First-principles data

Task: estimate the r2SCAN+rVV10 result for the reaction CH3* + H* → CH4(g) (recombinative desorption) at two top atoms that face each other across a trough (Si-CH3 and Ge-H) on otherwise hydrogen-terminated Si(110) surface (1.25 nm² cell) (remark: its k-points omit Γ, so the gap may be too wide).
Answer: calculated HOMO–LUMO gap of the thin slab before reaction (including surface states) 2.06 eV, calculated thin-slab band gap including surface states at the transition state 1.55 eV and calculated band gap of the thin slab after the reaction step (surface states included, any gas-phase product removed) 1.03 eV

Q: What does HSE06-D3(BJ)//r2SCAN+rVV10 give for the etch step (*O)3SiF + PF5(g) → (*O)2SiF2 + *OPF4 (PF5 breaking the Si-O back bond) on OH-terminated amorphous SiO2 (4.1 OH nm⁻²) (at the Si that starts bonded to F at 1.58, O at 1.60, O at 1.61 and O at 1.63 Å, whose 1.60 Å bond breaks, 1.45 nm² cell) (remark: one patch of a glass that a learned potential made; one site of one small amorphous model; the reference surface relaxed to a lower form; the surface is metastable, as it has a lower form)?
A: The calculated HOMO–LUMO gap of the thin slab before the step, including surface states is 7.36 eV, the energy of the highest occupied state of the initial slab, referenced to vacuum is -9.27 eV, the lowest unoccupied orbital energy of the initial slab on the absolute vacuum scale is -1.91 eV, the calculated band gap of the thin slab at the transition state, including surface states is 7.21 eV and the calculated thin-slab energy gap with the products still on the surface, taking surface states into account is 7.45 eV.

Task: estimate the HSE06-D3(BJ)//r2SCAN+rVV10 result for the etch step (*Ge)GeBr3 + Cl2(g) → *GeCl + GeBr3Cl(g) (Cl2 breaking the last Ge-Ge back bond; once the site has reacted with 2 Br2) on Br/Ge(100)-(2×1) with Br-Ge-Ge-Br dimers (1.28 nm² cell) (remark: includes the strain of a crowded layer; its k-points omit Γ, so the gap may be too wide).
Answer: calculated HOMO–LUMO gap of the thin slab before the step, including surface states 1.45 eV, energy of the highest occupied state of the initial slab, referenced to vacuum -6.49 eV and lowest unoccupied orbital energy of the initial slab on the absolute vacuum scale -5.04 eV

Task: estimate the HSE06-D3(BJ)//r2SCAN+rVV10 result for the reaction O-H* + TiCl4 → O-TiCl3* + HCl (first ligand exchange) on chlorinated alpha-Al2O3(0001), terminal Cl at 5.1 per nm² and bridging OH at 5.1 per nm² (1.37 nm² cell).
Answer: calculated HOMO–LUMO gap of the thin slab before reaction (including surface states) 6.88 eV, energy of the slab's highest occupied state with respect to vacuum prior to reaction -9.46 eV, position of the initial slab's lowest empty electronic state relative to E_vac -2.58 eV, calculated band gap of the thin slab after the reaction step (surface states included, any gas-phase product removed) 3.39 eV, top of the slab's occupied states referenced to vacuum after the step once any gaseous product has left -8.70 eV and vacuum-aligned lowest empty level of the slab after reaction and purge of any gaseous product -5.31 eV